[HISS] C on Si's site near the interface of nitrided SiO2 on the polar faces of 4H-SiC, 5.8 Å into the 4H-SiC from interface 1, the Si face, (0001), of 4H-SiC against nitrided SiO2, at a site bonded to 4 C (remark: one site in one model; shallow levels aren't counted): equilibrium defect charge at EF − EV = 0, referenced to the 4H-SiC valence band = 1 e, thermodynamically stable charge state with the Fermi level at the 4H-SiC CBM = 0.00 e